{"compound": "rhombohedral Ti₈Ta₆Al", "space_group": "R-3", "method": "EAM (force field)", "softest optical mode frequency at q = 0 (negative if unstable) [cm⁻¹]": 13.84}
{"compound": "tetragonal YTi₂Ga₂", "space_group": "I4/mmm", "method": "PBEsol", "softest optical mode frequency at q = 0 (negative if unstable) [cm⁻¹]": 131.8}
{"compound": "orthorhombic CdZn₄S₃Te₂", "space_group": "Imm2", "method": "PBEsol", "softest optical mode frequency at q = 0 (negative if unstable) [cm⁻¹]": 35.78}
{"compound": "monoclinic KAlS₂", "space_group": "C2/c", "method": "PBEsol", "softest optical mode frequency at q = 0 (negative if unstable) [cm⁻¹]": 22.39}
{"compound": "monoclinic Sr₂N₂F", "space_group": "C2/c", "method": "PET-MAD-S 1.6 (machine-learned potential)", "softest optical mode frequency at q = 0 (negative if unstable) [cm⁻¹]": 104.5}
{"compound": "orthorhombic CaCu₂GaGe", "space_group": "Imm2", "method": "PBEsol", "softest optical mode frequency at q = 0 (negative if unstable) [cm⁻¹]": 73.60}
{"compound": "cubic TaMnCo₂", "space_group": "Fm-3m", "method": "MACE-MPA-0 (machine-learned potential)", "softest optical mode frequency at q = 0 (negative if unstable) [cm⁻¹]": 171.4}
{"compound": "rhombohedral In₅AsSb₄", "space_group": "R-3m", "method": "PET-OMAD-S (machine-learned potential)", "softest optical mode frequency at q = 0 (negative if unstable) [cm⁻¹]": 36.74}
{"compound": "CsCdAs", "space_group": "P4/nmm", "method": "PET-OMAD-S (machine-learned potential)", "softest optical mode frequency at q = 0 (negative if unstable) [cm⁻¹]": 53.84}
{"compound": "monoclinic Sr₃Mg₂Zn₇", "space_group": "C2/m", "method": "PET-OMAD-S (machine-learned potential)", "softest optical mode frequency at q = 0 (negative if unstable) [cm⁻¹]": 52.42}
{"compound": "MgZr2Rh", "space_group": "P4mm", "method": "PET-OMAD-S (machine-learned potential)", "softest optical mode frequency at q = 0 (negative if unstable) [cm⁻¹]": 122.6}
{"compound": "monoclinic In₃GaNAs₃", "space_group": "Cm", "method": "PBEsol", "softest optical mode frequency at q = 0 (negative if unstable) [cm⁻¹]": 37.50}
{"compound": "monoclinic Ag₂HgSiSe₃Te", "space_group": "Cm", "method": "PET-OMAD-S (machine-learned potential)", "softest optical mode frequency at q = 0 (negative if unstable) [cm⁻¹]": 21.21}
{"compound": "tetragonal HfPt₈", "space_group": "I4/mmm", "method": "PET-MAD-S 1.6 (machine-learned potential)", "softest optical mode frequency at q = 0 (negative if unstable) [cm⁻¹]": 80.47}
{"compound": "trigonal Zn₆Se₅Te", "space_group": "P31m", "method": "Stillinger-Weber (force field)", "softest optical mode frequency at q = 0 (negative if unstable) [cm⁻¹]": 79.81}
{"compound": "Ti6GaC", "space_group": "R-3", "method": "PET-OMat-S (machine-learned potential)", "softest optical mode frequency at q = 0 (negative if unstable) [cm⁻¹]": 84.43}
{"compound": "orthorhombic In₅PAs₃Sb", "space_group": "Imm2", "method": "PET-OMat-S (machine-learned potential)", "softest optical mode frequency at q = 0 (negative if unstable) [cm⁻¹]": 37.16}
{"compound": "rhombohedral In₅As₂Sb₃", "space_group": "R-3m", "method": "MACE-MPA-0 (machine-learned potential)", "softest optical mode frequency at q = 0 (negative if unstable) [cm⁻¹]": 33.95}
{"compound": "rhombohedral Co₂PdNi₄", "space_group": "R3m", "method": "EAM (force field)", "softest optical mode frequency at q = 0 (negative if unstable) [cm⁻¹]": 52.22}
{"compound": "TaNi2Al5", "space_group": "I4/mmm", "method": "PBEsol", "softest optical mode frequency at q = 0 (negative if unstable) [cm⁻¹]": 127.1}
{"compound": "CoOsF6", "space_group": "R-3", "method": "PBEsol", "softest optical mode frequency at q = 0 (negative if unstable) [cm⁻¹]": 96.92}
{"compound": "tetragonal MoPt₅Cu₄", "space_group": "P4/mmm", "method": "PET-OMAD-S (machine-learned potential)", "softest optical mode frequency at q = 0 (negative if unstable) [cm⁻¹]": 41.23}
{"compound": "tetragonal PdNiAu₆", "space_group": "I4/mmm", "method": "PBEsol", "softest optical mode frequency at q = 0 (negative if unstable) [cm⁻¹]": 67.71}
{"compound": "monoclinic Ag₂Zn₂TeO₆", "space_group": "C2/m", "method": "MACE-MPA-0 (machine-learned potential)", "softest optical mode frequency at q = 0 (negative if unstable) [cm⁻¹]": 44.57}
{"compound": "CaSn2O3", "space_group": "Pnma", "method": "rVV10", "softest optical mode frequency at q = 0 (negative if unstable) [cm⁻¹]": 20.31}
{"compound": "hexagonal Sc₂NS", "space_group": "P6₃/mmc", "method": "PET-MAD-S 1.6 (machine-learned potential)", "softest optical mode frequency at q = 0 (negative if unstable) [cm⁻¹]": 131.4}
{"compound": "rhombohedral AuSn₂Bi", "space_group": "R3m", "method": "MACE-MPA-0 (machine-learned potential)", "softest optical mode frequency at q = 0 (negative if unstable) [cm⁻¹]": 47.61}
{"compound": "tetragonal Ti₅Ru₄Pd", "space_group": "P4/mmm", "method": "PBEsol", "softest optical mode frequency at q = 0 (negative if unstable) [cm⁻¹]": 65.78}
{"compound": "rhombohedral YAgSSe", "space_group": "R-3m", "method": "PBEsol", "softest optical mode frequency at q = 0 (negative if unstable) [cm⁻¹]": 50.75}
{"compound": "tetragonal BaSr₃Sb₂O", "space_group": "I4mm", "method": "PBEsol", "softest optical mode frequency at q = 0 (negative if unstable) [cm⁻¹]": 58.28}
{"compound": "tetragonal TiCoAl", "space_group": "I4mm", "method": "PBEsol", "softest optical mode frequency at q = 0 (negative if unstable) [cm⁻¹]": 192.7}
{"compound": "hexagonal CoAl₆Ge₂", "space_group": "P-62m", "method": "PET-OMat-S (machine-learned potential)", "softest optical mode frequency at q = 0 (negative if unstable) [cm⁻¹]": 60.11}